{"compound": "ordered Sn0.5Ge0.5C", "system": "2D form", "method": "HSE06", "remark": "doubtful: it includes the strain energy of another functional's geometry", "enthalpy of mixing from the two-dimensional end members GeC and SnC of the same structure type [meV per atom]": 52.71}
{"compound": "Sn3GeC4", "system": "sheet", "method": "HSE06", "remark": "doubtful: it includes the strain energy of another functional's geometry", "enthalpy of mixing from the two-dimensional end members GeC and SnC of the same structure type [meV per atom]": 36.87}